crystal, symmetry, case, functional, remark, result
IrSi, Pnma, 0.2 at.% excess Si, PBEsol + transition-state theory with r2SCAN vibrations, "the same calculation in r2SCAN missed its lab check on diffusion in compounds; the perfect crystal would probably distort at 0 K; a lower path may exist; the crystal distorts easily, so it may depend on the cell; may not be converged with the cell's size", Arrhenius activation energy at 300 °C of the net-transport (not tracer) diffusivity of whole formula units (along a) 3.06 eV; log10 of the net-transport (not tracer) diffusivity of whole formula units in cm²/s at 100 °C (along a) -44.4; log10 of the net-transport (not tracer) diffusivity of whole formula units in cm²/s at 300 °C (along a) -30.0; log10 of the net-transport (not tracer) diffusivity of whole formula units in cm²/s at 400 °C (along a) -26.0
first intermediate in the aqueous cleavage of the Si-O bond of Si(OH)F2-OSiH3 (a cluster model of SiO2) by F⁻, -, "3 further explicit waters, etchant at 1 mol/L, associative path; at this point: adduct", ωB97M-V/SMD//B3LYP-D4, -, Si-O Wiberg bond order (bond to the leaving group) 0.64; intrinsic atomic orbital charge on the central Si 1.99 e; intrinsic atomic orbital charge on the leaving O -1.01 e
COOH* → CO* + OH* step on the ScSi(010) slab with Sc and Si in its terminating layer (bulk axis order c < a < b), -, -, RPBE//rev-vdW-DF2, the program warned about an electronic state; the saddle is mainly another motion than the bond's breaking, activation barrier from the adsorbed reactant 0.35 eV
gas-phase dissociative electron attachment e⁻ + SiF2(OMe) → SiF2⁻ + OCH3, -, -, ωB97M-V//ωB97X-D3(BJ), not checked against measurements, thermochemical threshold energy at 0 K 2.41 eV
reaction Ru(EtCp)(dmpd)* → Ru(CH3C(CH)CHC(CH2)CH3)(EtCp)* + H* on Ru(0001) precovered with 5.0 H per nm², -, "1.59 nm² cell, dmpd: 2,4-dimethylpentadienyl", harmonic transition-state theory on rev-vdW-DF2, "this method missed its lab check on clean surfaces' barriers; the search may have missed a lower arrangement of the layer; may be too fast, as any rise to the separated fragments isn't counted", log10 of the forward rate constant in s⁻¹ (200 °C) 10.4; log10 of the forward rate constant in s⁻¹ (300 °C) 10.9; log10 of the forward rate constant in s⁻¹ (400 °C) 11.2
polar o-phase (Pca21) Hf₀.₅Zr₀.₅O₂(001) with RhAl(110) top and bottom contacts shorted together, -, "8 cation planes thick, ordered alloy, CsCl-type RhAl strained to fit the film, abrupt single-domain model, polarization counted from cubic fluorite, polarized from bottom to top, with one O vacancy in the outermost layer at the top interface, one per 79 Å², neutral cell, planes counted from the interface that the polarization points away from", r2SCAN+rVV10, not checked against measurements, defect-induced band shift relative to the Fermi level in cation plane 7 -0.21 eV; defect-induced band shift relative to the Fermi level in cation plane 8 -0.15 eV
"Ge(001)-(2×1):Cl surface, apart from the reacting sites", -, "reaction SiH4(g) → SiH3* + H* (dissociative adsorption) at the two atoms of one dimer (bare Ge and bare Ge), 2.56 nm² slab cell", r2SCAN+rVV10, -, length of the new Si-Ge bond in the product 2.40 Å; length of the new H-Ge bond in the product 1.53 Å
the transition state of the gas-phase ligand exchange BCl3 + Si2H6 → BHCl2 + SiH3SiH2Cl, -, singlet path, ωB97X-D3(BJ), -, magnitude of the imaginary frequency 234 cm-1; B-Si distance (additional bond between the two reactants) 2.50 Å; B-Si Mayer bond order (additional bond between the two reactants) 0.17; total Hirshfeld charge on the first reactant's atoms -0.16 e
"Si(GeH₃)(SiH₃)(OH)-SiH₃ + HF reaction in water (Si-Si cleavage, SiGe cluster model)", -, "associative pathway, 3 additional explicit waters, etchant concentration 1 mol/L", PBE0-D3(BJ)/SMD//B3LYP-D4, this method missed its lab check; the change with temperature is unreliable, "log10 of the Eyring rate per bond in s⁻¹ (80 °C, 1 mol/L of etchant) -2.5"
H-terminated Si(100)-(2×1) (one H per dimer atom), -, "one impact of a neutral 25 eV Ar atom, incident along the normal, on a line that passes 0.35 Å from H 1.4 Å above the top and 0.28 Å from Si at the top, slab at 0 K, depths below the host's highest atom, negative above it", r2SCAN molecular dynamics, "one trajectory, not a mean", depth of the projectile (at 1.2 fs) -4.32 Å; depth of the projectile (at 7.1 fs) -3.67 Å; depth of the projectile (at 13.1 fs) -3.02 Å; depth of the projectile (at 19.6 fs) -2.34 Å; depth of the projectile (at 26 fs) -1.74 Å; depth of the projectile (at 33.2 fs) -1.18 Å
gas-phase reaction MoCl5(NHMe) → MoCl5 + NHMe, -, -, ωB97M-V//PBE0-D3(BJ), "not checked against measurements; unsure, as CCSD(T) disagrees", bond dissociation enthalpy at 298 K 119.1 kJ/mol; Gibbs energy of reaction at 298 K and 1 bar 68 kJ/mol; Gibbs energy of reaction at 500 K and 1 bar 32 kJ/mol; Gibbs energy of reaction at 700 K and 1 bar -3 kJ/mol
single gas-phase pair of neutral F and K atoms, -, lowest-energy spin-unrestricted solution found, scalar-relativistic r2SCAN, -, net number of unpaired spins (1.6 Å apart) 0.00; net number of unpaired spins (1.8 Å apart) 0.00
SiO2 on Si0.75Ge0.25(001) strained to Si, -, "Si dangling bond (backed by two Si and one Ge, a centre of the Pb family) near the interface, 0.9 Å into the Si0.75Ge0.25 from interface 1, total charge 0, reaction: Si-H → bare Si + H on a nearby anion", DFT-HSE06, one path at one site in one model; this method missed its lab check, forward barrier 2.02 eV; reverse barrier 0.08 eV; reaction energy (final less initial state) 1.93 eV
monoclinic HfO₂, -, "Bᵢ, spin magnetic moments of 1 and 0 μB in charge states +2 and +1, respectively, metastable in charge state +2", DD-r2SCAN, one charge is never the lowest (negative U); such values missed their lab check, emission width at 0 K (electron capture at charge +2) 0.58 eV
the third intermediate in the aqueous cleavage of the Si-Sn bond of Si(OH)3-SnH3 (a cluster model of SiGeSn) by water, -, "3 further explicit waters, in pure water, associative path; at this point: with the bond broken and a new group on the center", ωB97M-V/SMD//B3LYP-D4, -, intrinsic atomic orbital charge on the central Si 1.90 e; intrinsic atomic orbital charge on the leaving Sn -0.07 e
PF₃ adsorbate on Si-terminated RhSi(011) with the MnP structure (lattice axes b < a < c), -, -, detailed balance with unit sticking on rev-vdW-DF2, this method missed its lab check on binding energies, log10 of the desorption rate constant in s⁻¹ (200 °C) 4.9; log10 of the desorption rate constant in s⁻¹ (300 °C) 6.9; log10 of the desorption rate constant in s⁻¹ (400 °C) 8.2
CuCl₂(001) facet, -, "reaction Cu* + PMe3(g) → Cu(PMe3)* at a top Cu atom (originally bonded to 4 Cl), lateral cell area of 1.67 nm²", RPBE//r2SCAN+rVV10, not checked against measurements; a lower magnetic state may exist; a state may be metastable; its electronic state is in doubt, reaction energy of the ligand's uptake -0.17 eV
amorphous SiO2 with 4.1 OH per nm², -, "band of the bend of OH bonded to Si (mixed with the Si-O stretch of OH bonded to Si; the 3rd highest in wavenumber of 3 such; 2 modes per cell) at the reacting site after the step O-H* + SiMe3Cl → O-SiMe3* + HCl, 1.5 nm² cell", r2SCAN+rVV10, "such values missed their lab check in r2SCAN+rVV10; one small patch, and a learned potential made the glass; the product may have lower forms", harmonic wavenumber (intensity-weighted mean) 914 cm-1
dissociation of adsorbed CH₂NHCHC into adsorbed CHNHCHC and H on Ni(111), -, -, harmonic transition-state theory on rev-vdW-DF2, this method missed its lab check on barriers, "log10 of the forward rate constant in s⁻¹ (200 °C) 9.6; log10 of the forward rate constant in s⁻¹ (300 °C) 10.2; log10 of the forward rate constant in s⁻¹ (400 °C) 10.7; log10 of the backward rate constant in s⁻¹ (300 °C, per site at unit coverages) 7.3"
sinoite (Si₂N₂O), -, "V_{Si}, charge +1, spin 1/2, about C1 symmetry, nucleus: N with 3 Si at 1.72 Å, 2.77 Å from the atom with the most spin", PBEsol on HSE06 geometries, the state is in doubt, isotropic ¹⁴N hyperfine coupling a -0.02 MHz; axial ¹⁴N hyperfine coupling b (A∥ = a + 2b) 1.51 MHz; quadrupole coupling eQVzz/h of ¹⁴N -1.74 MHz; net spin on the atom (in its Voronoi cell) 0.027 electrons
zinc-blende Si₀.₅Ge₀.₅, -, "V_{Si}, an ordered alloy, charge -3, spin 1/2, about C2v symmetry, nucleus: Si with 4 Ge at 2.40 to 2.42 Å, 6.32 Å from the atom with the most spin, mean of 2 alike", PBEsol on HSE06 geometries, the isotropic part lacks core polarization, isotropic ²⁹Si hyperfine coupling a -9.60 MHz; axial ²⁹Si hyperfine coupling b (A∥ = a + 2b) -1.67 MHz
amorphous oxide of In and Zn in the atomic ratio 5:1, -, "O atom (bonded to 4 In; 2.73 Å from the defect) at interstitial H (charge -1; as a hydroxyl; nearest metals In at 2.4 Å, In at 2.6 Å, In at 2.6 Å, In at 2.9 Å and In at 3.0 Å)", DFT-r2SCAN, "such values missed their lab check; a learned potential made the glass; it may ionize in a larger cell; metals trap two of the electrons, and in HSE06 such forms are almost never as stable as charge +1; includes a lasting rearrangement of the glass", quadrupole coupling C_Q of ¹⁷O -2.15 MHz; field-gradient asymmetry η 0.36
TaN, P6̄m2, "Mo in solid solution, Δμ_i ≤ 0 and vacancy E_f ≥ 0 as the only bounds on the rich limits, no limits from other compounds", DFT-r2SCAN, "not checked against measurements; a lower, disordered structure isn't counted; this route is in doubt", "equilibrium activation energy of diffusion as an interstitial, from its most stable site (Ta-rich) 14.45 eV; equilibrium activation energy of diffusion as an interstitial, from its most stable site (N-rich) 17.10 eV"
aqueous cleavage of the Si-Si bond of Si(OH)-Si under the dimer of a nine-atom cage cut from Si(100) and capped with H (a cluster model of silicon) by F⁻, -, "associative pathway, 3 additional explicit waters, etchant concentration 1 mol/L", ωB97M-V/C-PCM//B3LYP-D4, this method missed its lab check, "Gibbs energy of the reactant complex relative to the separated reactants (25 °C) 18.1 kJ/mol; Gibbs energy of the first transition state relative to the separated reactants (Si-F forms, 25 °C) 30.0 kJ/mol; Gibbs energy of the first intermediate relative to the separated reactants (adduct, 25 °C) 19.3 kJ/mol; Gibbs energy of the second transition state relative to the separated reactants (Si-Si breaks, 25 °C) 41.8 kJ/mol; Gibbs energy of the second intermediate relative to the separated reactants (with the bond broken and a new group on the center, 25 °C) 36.6 kJ/mol; Gibbs energy of the third transition state relative to the separated reactants (H transfer, 25 °C) 40.6 kJ/mol"